Formula, Space group, System, Theory, Remark, Result
hexagonal YTiB4, P6/mmm, in the unit cell of YZrB4, HSE, -, D(E) averaged from about 0.2 eV below to about 0.2 eV above EF 0.219 states/eV per atom
monoclinic Lu4N2S2Se, C2/m, -, HSE, -, computed smallest valence-to-conduction band gap at the same k-point 2.459 eV
monoclinic Si3C, C2/m, +0.75% (001) biaxial strain, optB86b-vdW, -, D(E) averaged from about 0.2 eV below to about 0.2 eV above EF 0.261 states/eV per atom
YPtP2, I-4m2, -, GGA-PBEsol, -, D(E) averaged from about 0.2 eV below to about 0.2 eV above EF 0.292 states/eV per atom; mean Fermi speed 6.697 10⁵ m/s; modulus of rigidity (Hill average) 66.92 GPa; Young's modulus (Voigt–Reuss–Hill average) 172.5 GPa; elastic stiffness c11 183.4 GPa; elastic stiffness c12 97.32 GPa
trigonal AlPSnS, P3m1, -, LDA, -, me* 0.42 m₀
monoclinic PbCd3S4, Cm, -, HSE, -, wavenumber of the lowest-lying optical phonon at the Brillouin zone centre (negative if imaginary) 30.84 1/cm
monoclinic InGa2BAs2P2, Cm, -, HSEsol+SOC, doubtful, me* 0.17 m₀
orthorhombic VCrPt4, Pmmm, -, r²SCAN, doubtful, wavenumber of the lowest-lying optical phonon at the Brillouin zone centre (negative if imaginary) 63.84 1/cm
Cs2AuI, Fm-3m, -, r²SCAN, without LO-TO splitting, maximum zone-center phonon frequency (no LO-TO splitting) 68 1/cm
trigonal BaGe2Si2, P-3m1, -, PET-OMat-S (machine-learned potential), -, formation energy -0.13 eV atom⁻¹
tetragonal CsLi2TeI, I4mm, -, HSE, -, computed bandgap 3.62 eV
triclinic B6As3PSb2, P1, -, GGA-PBEsol, -, bulk modulus B 131 GPa
HfSn2, Cmcm, -2.25% biaxial strain in the (001) plane, HISS, -, wavenumber of the lowest-lying optical phonon at the Brillouin zone centre (negative if imaginary) 64.44 1/cm
Mg2HgZn2S5, R3m, -, AM05, -, directionally averaged hole effective mass (harmonic mean) 0.466 m₀
trigonal Ti2W, P-3m1, -, r²SCAN, -, phonon contribution to the basal-plane electrical resistivity at 300 K 59.55 micro-ohm cm; ρph(300 K) along c 29.14 micro-ohm cm; λep 1.183; mean free path of electrons at 300 K 1.909 nm
monoclinic Li3PSe3S, Cm, -, HSE, without LO-TO splitting, maximum zone-center phonon frequency (no LO-TO splitting) 527 1/cm
Sn2Si2CGe3, Amm2, -3% uniaxial strain along [001], HSE, -, computed bandgap 0.00 eV
orthorhombic TaNi3, Fmmm, -, WC, -, D(E) averaged from about 0.4 eV below to about 0.4 eV above EF 0.451 states/eV per atom
B3N2P, Imm2, +3.6% biaxial strain in the (100) plane, MACE-MPA-0 (machine-learned potential), doubtful: it relaxed to a cell whose proportions differ from the given one's by over 8%, cell volume per atom 8.4 Å³ per atom
rhombohedral ordered KCl0.5Br0.5, R-3m, -, HSE, -, computed smallest valence-to-conduction band gap at the same k-point 5.709 eV
orthorhombic Be2AsN3, Cmc21, -, r²SCAN, -, directionally averaged hole effective mass (harmonic mean) 0.665 m₀; modulus of rigidity (Hill average) 162.8 GPa; Young's modulus (Voigt–Reuss–Hill average) 385.1 GPa; Poisson's ratio (Voigt–Reuss–Hill average) 0.183; longitudinal sound speed in the polycrystalline material 9.843 km s⁻¹
wurtzite BSb, -, -, r2SCAN+D3(BJ), doubtful, average electronic part of the relative permittivity 10.46; mean long-wavelength refractive index 3.233
cubic LiMoOsAl, F-43m, -2.4% (001) biaxial strain, MS0, -, D(E) averaged from about 0.2 eV below to about 0.2 eV above EF 0.103 states/eV per atom; strain energy Es 13.98 meV per atom; average in-plane stress (σxx + σyy)/2 (tensile > 0) -6.668 GPa
tetragonal TiIrRhAl, I-4m2, -, r²SCAN, -, D(E) averaged from about 0.2 eV below to about 0.2 eV above EF 0.253 states/eV per atom; mean Fermi speed 6.501 10⁵ m/s